We ran PBEsol on Ga5NAs4 [No. 44] (remark: without LO-TO splitting) and found that its ω_max(Γ) is 561 cm-1.

When Sr2ZrSnO6 [No. 14] is calculated with SevenNet-l3i5+D3(BJ) (machine-learned potential) (remark: without LO-TO splitting), the ω_max(Γ) is 758 cm-1.

When AgCoCl3 [No. 36] is calculated with PET-OMat-S+D3(BJ) (machine-learned potential) (remark: not the ground state; without LO-TO splitting), the ω_max(Γ) is 323 cm-1.

We ran PBEsol on Fe2Rh6B [No. 225] (remark: without LO-TO splitting) and found that its ω_max(Γ) is 678 cm-1.

We ran PBEsol on Hf2TaMoSi2 [No. 31] (remark: without LO-TO splitting) and found that its ω_max(Γ) is 413 cm-1.

We ran SevenNet-l3i5 (machine-learned potential) on ordered HfTa0.5Nb0.5O4 [No. 35] (remark: without LO-TO splitting) and found that its ω_max(Γ) is 663 cm-1.

We ran SevenNet-l3i5 (machine-learned potential) on Pt2SnBi [P-6m2] (remark: without LO-TO splitting) and found that its ω_max(Γ) is 146 cm-1.

When CoNi3Cu2 [No. 99] is calculated with EAM (force field) (remark: without LO-TO splitting), the ω_max(Γ) is 308 cm-1.

When NbSe2IBr [P-1] is calculated with rVV10 (remark: without LO-TO splitting), the ω_max(Γ) is 316 cm-1.

We ran PBEsol on RbGaP [No. 12] (remark: without LO-TO splitting) and found that its ω_max(Γ) is 285 cm-1.

We ran PET-OMat-S (machine-learned potential) on ScAuZnIn [No. 216] (remark: without LO-TO splitting) and found that its ω_max(Γ) is 178 cm-1.

We ran PET-OMat-S (machine-learned potential) on YRuSn2 [No. 63] (remark: without LO-TO splitting) and found that its ω_max(Γ) is 189 cm-1.

When AgSnBi [No. 107] is calculated with PET-OMAD-S (machine-learned potential) (remark: without LO-TO splitting), the ω_max(Γ) is 112 cm-1.

When NaFeO6I [No. 149] is calculated with PBEsol (remark: without LO-TO splitting), the ω_max(Γ) is 679 cm-1.

When Ti4CrGa3 [No. 139] is calculated with PBEsol (remark: without LO-TO splitting), the ω_max(Γ) is 304 cm-1.

We ran PBEsol on YbHg2 [No. 191] (remark: without LO-TO splitting) and found that its ω_max(Γ) is 126 cm-1.

We ran MEAM (force field) on Pd5Ni2 [I4/mmm] (remark: without LO-TO splitting) and found that its ω_max(Γ) is 262 cm-1.

We ran PET-OMat-S (machine-learned potential) on LaPt2Ge [No. 63] (remark: without LO-TO splitting) and found that its ω_max(Γ) is 239 cm-1.

We ran PBEsol on AgGe2As3 [No. 9] (remark: without LO-TO splitting) and found that its ω_max(Γ) is 269 cm-1.

We ran SevenNet-l3i5 (machine-learned potential) on BaMgAg [No. 129] (remark: without LO-TO splitting) and found that its ω_max(Γ) is 177 cm-1.

When CrFeCoGa [No. 216] is calculated with PBEsol (remark: without LO-TO splitting), the ω_max(Γ) is 265 cm-1.

We ran PET-OMat-S (machine-learned potential) on Li2Ba2ZrS5 [No. 12] (remark: without LO-TO splitting) and found that its ω_max(Γ) is 441 cm-1.

When Ca2ScO3 [No. 71] is calculated with MACE-MPA-0 (machine-learned potential) (remark: without LO-TO splitting), the ω_max(Γ) is 335 cm-1.

When W2MoVO8 [Cmm2] is calculated with PBEsol (remark: without LO-TO splitting), the ω_max(Γ) is 789 cm-1.